DFT results

| compound | symmetry | case | theory | remark | average band velocity magnitude at E_F [10⁵ m/s] |
|---|---|---|---|---|---|
| ScZrRuAu | P4mm | in the unit cell of ScZrRuRh | HSE12 | doubtful | 6.119 |